- La₂Se₃ (R3̄c): r²SCAN+SOC calculated smallest direct gap 2.732 eV [measured: La2Se3 (I-43d): band gap = 2.3 eV]